First-principles data

- Cu1 Sb1 (P63/mmc): GGA-PBEsol rigidity modulus 29 GPa, modulus of elasticity 80 GPa
- Nb1 O5 W1 (C2/m): r²SCAN+U rigidity modulus 50 GPa, modulus of elasticity 137 GPa